Calculated properties

## Ge2 S2 Sc2 Se3 (space group P-3m1)
PET-OMat-S (machine-learned potential) results
remark: doubtful: it includes the strain energy of another functional's geometry
formation energy: -1.0 eV/atom

## CsCNO (space group Pnma), (010) surface, 9.6 Å film
GGA-PBE results
ionization potential: 5.5 eV

## 4H-Ge(0001) slab, slab thickness 20.0 Å, H-passivated
HSEsol results
EA: 4.0 eV

## Ni3 Pd1 Pt4 Si8 (space group Pm)
RPBE results
average volume per atom: 14 Å³/atom